## In-Ga-Zn oxide (amorphous, 2:2:1 metal atomic ratio), O atom (bonded to 3 Ga; 2.99 Å from the defect) at interstitial H (charge +1; as a hydroxyl; nearest metals Ga at 2.5 Å, Ga at 2.5 Å, In at 2.6 Å, Ga at 2.7 Å and In at 3.1 Å)
LAK on r2SCAN geometries results
remark: such values missed their lab check; a learned potential made the glass
quadrupole coupling C_Q of ¹⁷O: 4.48 MHz

## amorphous indium-gallium oxide (3:1 In:Ga), O atom (bonded to 1 In and 2 Ga at 1.81 to 2.10 Å), sample 2, generated by quenching, no defect introduced
r2SCAN with semicore states results
remark: such values missed their lab check; a learned potential made the glass
quadrupole coupling C_Q of ¹⁷O: 4.77 MHz

## amorphous Ga2O3, O atom (bonded to 3 Ga; 2.99 Å from the defect) at an O vacancy holding one H (charge +1; as H on metal; the missing O was bonded to 3 Ga; nearest metals Ga at 1.8 Å, Ga at 1.8 Å, Ga at 2.6 Å, Ga at 3.1 Å and Ga at 3.4 Å)
HSE06 on r2SCAN geometries results
remark: such values missed their lab check; a learned potential made the glass
quadrupole coupling C_Q of ¹⁷O: 5.82 MHz

## low-density amorphous InGaZnO$_{4}$ (5.24 g/cm³), O atom (bonded to 1 In and 2 Zn; 3.56 Å from the defect) at interstitial H (charge -1; as a hydroxyl; nearest metals Ga at 2.5 Å, Ga at 2.7 Å, In at 2.7 Å, Ga at 3.3 Å and Zn at 3.3 Å)
r²SCAN results
remark: such values missed their lab check; a learned potential made the glass; metals trap two of the electrons, and in HSE06 such forms are almost never as stable as charge +1; includes a lasting rearrangement of the glass
quadrupole coupling C_Q of ¹⁷O: 3.86 MHz
field-gradient asymmetry η: 0.84

## In-Ga-Zn oxide (amorphous, 2:1:2 metal atomic ratio), O atom (of a hydroxyl; neighbours Zn at 1.93 Å (which has 4 O), Zn at 2.07 Å (4 O), In at 2.43 Å (5 O); H at 0.979 Å; 0.98 Å from the defect) at interstitial H (charge +1; as a hydroxyl; nearest metals Zn at 2.4 Å, Zn at 2.5 Å, In at 2.8 Å, Ga at 3.0 Å and In at 3.1 Å)
LAK on r2SCAN geometries results
remark: such values missed their lab check; a learned potential made the glass; the sign means little, as η is near 1
quadrupole coupling C_Q of ¹⁷O: -5.45 MHz
field-gradient asymmetry η: 0.83

## amorphous In-Ga oxide (In:Ga = 2:1), O atom (bonded to 1 In and 2 Ga; 2.60 Å from the defect) at interstitial H (charge -1; as H on metal; nearest metals In at 1.9 Å, In at 1.9 Å, Ga at 2.5 Å, Ga at 2.6 Å and In at 3.2 Å)
HSE06 on r2SCAN geometries results
remark: such values missed their lab check; a learned potential made the glass; usually not the lowest form at this charge; includes a lasting rearrangement of the glass
quadrupole coupling C_Q of ¹⁷O: 5.88 MHz

## amorphous Ga-Zn oxide (Ga:Zn = 1:2), O atom (of a hydroxyl; neighbours Zn at 1.98 Å (which has 3 O), Zn at 2.05 Å (5 O), Ga at 2.26 Å (4 O); H at 1.033 Å; 1.03 Å from the defect) at interstitial H (charge -1; as a hydroxyl; nearest metals Zn at 2.3 Å, Zn at 2.4 Å, Ga at 2.6 Å, Ga at 2.6 Å and Ga at 2.9 Å)
HSE06 on r2SCAN geometries results
remark: such values missed their lab check; a learned potential made the glass; metals trap two of the electrons, and in HSE06 such forms are almost never as stable as charge +1
quadrupole coupling C_Q of ¹⁷O: 2.99 MHz
field-gradient asymmetry η: 0.32

## In-Ga-Zn oxide (amorphous, 3:1:1 metal atomic ratio), O atom (bonded to 4 In; 2.75 Å from the defect) at an O vacancy holding one H (charge +1; as H on metal; the missing O was bonded to 1 In and 3 Zn; nearest metals Zn at 2.0 Å, Zn at 2.1 Å, Zn at 2.4 Å, In at 2.5 Å and In at 3.0 Å)
HSE06 on r2SCAN geometries results
remark: such values missed their lab check; a learned potential made the glass; the sign means little, as η is near 1
quadrupole coupling C_Q of ¹⁷O: 1.55 MHz